We ran r2SCAN on monoclinic Li3In2(PO4)3 and found that its volume is 12 Å³/atom.

When CaPt3In2 (space group P6/mmm, hexagonal) is calculated with r2SCAN, the volume is 20 Å³/atom.

When Sr2Ag2Ge (space group C2/c, monoclinic) is calculated with r2SCAN, the volume is 26 Å³/atom.

We ran r2SCAN on Pt12AuSb3 (space group P4/mmm) and found that its volume is 16 Å³/atom.